DFT results

| Formula | Space group | System | Functional | Result |
|---|---|---|---|---|
| orthorhombic MgB$_{2}$C$_{2}$ | Pbcn, no. 60 | temperature: 300 | DFT-r2SCAN | four-phonon scattering fraction for heat-carrying modes at 300 K from the Boltzmann transport equation with r2SCAN 5 %; phonon mean free path at 50% cumulative lattice thermal conductivity at 300 K (BTE, r2SCAN) 17.8 nm |
| rhombohedral CdCs$_{4}$P$_{2}$ | R$\bar{3}$m, no. 166 | temperature: 300 | r2SCAN+rVV10 | four-phonon scattering fraction for heat-carrying modes at 300 K from the Boltzmann transport equation with r2SCAN 16 %; phonon mean free path at 50% cumulative lattice thermal conductivity at 300 K (BTE, r2SCAN) 13.0 nm |
| cubic VLi$_{3}$O$_{4}$ | P$\bar{4}$3m, no. 215 | temperature: 300 | DFT-r2SCAN | four-phonon scattering fraction for heat-carrying modes at 300 K from the Boltzmann transport equation with r2SCAN 6 %; phonon mean free path at 50% cumulative lattice thermal conductivity at 300 K (BTE, r2SCAN) 27.4 nm |
| rhombohedral Pt$_{3}$Ba$_{2}$O$_{8}$ | R$\bar{3}$m, no. 166 | - | DFT-r2SCAN | four-phonon scattering fraction for heat-carrying modes at 300 K from the Boltzmann transport equation with r2SCAN 3 % |
| cubic WSc$_{2}$N$_{4}$ | Fd$\bar{3}$m, no. 227 | temperature: 300, grain: 50 | DFT-r2SCAN | four-phonon scattering fraction for heat-carrying modes at 300 K from the Boltzmann transport equation with r2SCAN 3 %; phonon mean free path at 50% cumulative lattice thermal conductivity at 300 K (BTE, r2SCAN) 144.2 nm; fraction of bulk lattice thermal conductivity retained at a grain size of 50 nm at 300 K (r2SCAN) 35 % |
| orthorhombic CaLiN | Pnma, no. 62 | - | DFT-r2SCAN | four-phonon scattering fraction for heat-carrying modes at 300 K from the Boltzmann transport equation with r2SCAN 3 % |
| orthorhombic SrI$_{2}$ | Pnnm, no. 58 | temperature: 300 | r2SCAN+rVV10 | four-phonon scattering fraction for heat-carrying modes at 300 K from the Boltzmann transport equation with r2SCAN 29 %; phonon mean free path at 50% cumulative lattice thermal conductivity at 300 K (BTE, r2SCAN) 3.5 nm |
| monoclinic HgCa$_{3}$O$_{4}$ | C2/m, no. 12 | temperature: 300 | r2SCAN+rVV10 | four-phonon scattering fraction for heat-carrying modes at 300 K from the Boltzmann transport equation with r2SCAN 6 %; phonon mean free path at 50% cumulative lattice thermal conductivity at 300 K (BTE, r2SCAN) 27.2 nm |
| orthorhombic AuMgAgO$_{4}$ | Imma, no. 74 | temperature: 300 | DFT-r2SCAN | four-phonon scattering fraction for heat-carrying modes at 300 K from the Boltzmann transport equation with r2SCAN 12 %; phonon mean free path at 50% cumulative lattice thermal conductivity at 300 K (BTE, r2SCAN) 49.3 nm |
| rhombohedral HgK$_{4}$P$_{2}$ | R$\bar{3}$m, no. 166 | temperature: 300 | r2SCAN+rVV10 | four-phonon scattering fraction for heat-carrying modes at 300 K from the Boltzmann transport equation with r2SCAN 10 %; phonon mean free path at 50% cumulative lattice thermal conductivity at 300 K (BTE, r2SCAN) 30.3 nm |
| half-Heusler TaFeSb | F-43m | temperature: 300 | DFT-r2SCAN | four-phonon scattering fraction for heat-carrying modes at 300 K from the Boltzmann transport equation with r2SCAN 3 %; phonon mean free path at 50% cumulative lattice thermal conductivity at 300 K (BTE, r2SCAN) 64.8 nm |
| cubic Cd$_{4}$B$_{6}$O$_{13}$ | I$\bar{4}$3m, no. 217 | temperature: 300 | DFT-r2SCAN | four-phonon scattering fraction for heat-carrying modes at 300 K from the Boltzmann transport equation with r2SCAN 7 % |